Simulation summary

## Li₄AuI₅ (R3m, no. 160)
HSE06 results
computed smallest direct band-gap energy Eg,dir: 2.18 eV
computed band gap including spin-orbit coupling: 2.00 eV
computed minimum vertical band gap in the presence of SOC: 2.00 eV

## K₂RuO₃(OH)₂ (P2₁2₁2₁, no. 19)
HSE06 results
computed smallest direct band-gap energy Eg,dir: 3.06 eV

## AgPb₂NpO₈ (C2/m, no. 12)
HSE06 results
computed smallest direct band-gap energy Eg,dir: 1.08 eV

## FrReBr₆ (C2/c, no. 15)
HSE06 results
computed smallest direct band-gap energy Eg,dir: 0.60 eV

## Ca₂OsH₆ (Fm3̄m, no. 225)
HSE06 results
computed smallest direct band-gap energy Eg,dir: 4.00 eV
computed band gap including spin-orbit coupling: 3.80 eV
computed minimum vertical band gap in the presence of SOC: 3.80 eV

## Ba₂Ge₂Te₅ (Pna2₁, no. 33)
HSE06 results
computed smallest direct band-gap energy Eg,dir: 1.43 eV
computed band gap including spin-orbit coupling: 1.30 eV
computed minimum vertical band gap in the presence of SOC: 1.37 eV

## Na2SiO3 (Cmc21)
GW (G₀W₀@r2SCAN) results
computed smallest direct band-gap energy Eg,dir: 7.91 eV
Z_VBM: 0.80
Z(CBM): 0.88

## Ag₅SbSe₄ (Immm, no. 71)
HSE06 results
computed smallest direct band-gap energy Eg,dir: 0.91 eV
computed band gap including spin-orbit coupling: 0.12 eV
computed minimum vertical band gap in the presence of SOC: 0.84 eV

## Rb₄PuF₁₀ (P4/m, no. 83)
r2SCAN results
computed smallest direct band-gap energy Eg,dir: 1.31 eV
computed band gap including spin-orbit coupling: 1.13 eV

## CeEuO₂Br₂ (P4mm, no. 99)
HSE06 results
computed smallest direct band-gap energy Eg,dir: 0.38 eV

## RbYO2 (R-3m)
HSE06 results
computed smallest direct band-gap energy Eg,dir: 5.34 eV
computed band gap including spin-orbit coupling: 5.14 eV

## Cs2RbUF8 (I-4m2)
HSE06 results
computed smallest direct band-gap energy Eg,dir: 3.39 eV

## Cs₂Ce₂VSe₆ (C2/m, no. 12)
HSE06 results
computed smallest direct band-gap energy Eg,dir: 0.17 eV

## Na(C2H5O2N)(NO3) (Cc)
HSE06 results
computed smallest direct band-gap energy Eg,dir: 5.38 eV
computed band gap including spin-orbit coupling: 5.38 eV

## C₂₂H₃₄N₂Ni₂O₂₀ (P1̄, no. 2)
r2SCAN+rVV10 results
computed smallest direct band-gap energy Eg,dir: 2.88 eV

## ErTmO2S (P3m1)
HSE06 results
remark: 4f levels left out
computed smallest direct band-gap energy Eg,dir: 4.28 eV